DFT results

the gas-phase reaction SeH(NHtBu) → SeH(NH2) + Me2C=CH2
functional: transition-state theory on CCSD(T)//PBE0-D3(BJ)
remark: not checked against measurements
log10 of the high-pressure-limit unimolecular rate constant k∞ in s⁻¹ at 200 °C: -15.4
log10 of the high-pressure-limit unimolecular rate constant k∞ in s⁻¹ at 300 °C: -10.3
log10 of the high-pressure-limit unimolecular rate constant k∞ in s⁻¹ at 400 °C: -6.7

a free-standing (100) film of 12 cation layers cut from monoclinic (P21/c) ZrO2, bare
functional: PBEsol on r²SCAN+rVV10 geometries
remark: not checked against measurements
surface energy γ (mean of both faces): 1.6 J/m^2
E_rel (reference: bulk monoclinic P21/c): 229.9 meV per cation
abs(E_vac(top face) − E_vac(bottom face)): 0.02 eV

gas-phase reaction [Lu(NEt2)3]2 → 2 Lu(NEt2)3
functional: a collision-limit estimate on ωB97M-V//PBE0-D3(BJ)
remark: not checked against measurements
log₁₀ of the upper-bound high-pressure-limit rate coefficient in s⁻¹ at 200 °C: -5.8
log₁₀ of the upper-bound high-pressure-limit rate coefficient in s⁻¹ at 300 °C: -1.0
log₁₀ of the upper-bound high-pressure-limit rate coefficient in s⁻¹ at 400 °C: 2.4

amorphous WO3 with an OH density of 4.1 nm⁻², as a model of native W oxide, butylphosphonic acid adsorbed, 1.46 nm² cell, gas at 10 Pa
functional: transition-state theory on HSE06-D3(BJ)//r²SCAN+rVV10
remark: not checked against measurements; one patch of a glass that a learned potential made
log10 θeq of the intact molecule at 250 °C, neglecting reactions: -0.3

amorphous InGaZnO4, O atom (bonded to 1 In, 1 Ga and 1 Zn; to 1 In, 1 Ga and 2 Zn without the defect; 2.05 Å from the defect) at an O vacancy (charge 0; the missing O was bonded to 2 In, 1 Ga and 1 Zn; nearest metals In at 1.9 Å, Zn at 2.0 Å, Ga at 2.0 Å, In at 2.1 Å and Zn at 3.3 Å)
functional: r2SCAN
remark: such values missed their lab check; a learned potential made the glass
oxygen-17 quadrupolar coupling C_Q: 5.05 MHz
quadrupole asymmetry parameter η: 0.56

wurtzite AlN with Si on 6.25% of the cation sites and compensating vacancies on 2.08% of the cation sites, (0001) film at +1% biaxial strain, one quasi-random Al44Si3N48 cell
functional: PBEsol
remark: not checked against measurements
open-circuit LA velocity along c, vL^D: 10.47 km/s

the reaction Ru(dmpd)2(g) + 3 CH3CH(CH3)OH(g) → Ru(s) + 3 CH3C(CH3)O(g) + 7 C2H4(g), dmpd: 2,4-dimethylpentadienyl
functional: r²SCAN+rVV10//rev-vdW-DF2
remark: this method missed its lab check, putting depositions too far uphill
electronic energy change of the reaction, ΔE: 5.26 eV
thermodynamic driving force as ΔG of reaction at 200 °C, each gas at 1 bar: -0.47 eV
thermodynamic driving force as ΔG of reaction at 300 °C, each gas at 1 bar: -1.53 eV
thermodynamic driving force as ΔG of reaction at 400 °C, each gas at 1 bar: -2.58 eV

MoI(ads) on O-precovered Mo(110) with an O areal density of 8.0 × 10^14 cm⁻², 1.12 nm² cell
functional: rev-vdW-DF2
remark: the layer rearranges into a higher form than its reference, and a lower one may exist
shortest bond from adsorbate Mo to surface Mo: 2.46 Å
minimum adsorbate–surface I–Mo distance: 2.88 Å
Mo–I bond distance in the adsorbate: 2.73 Å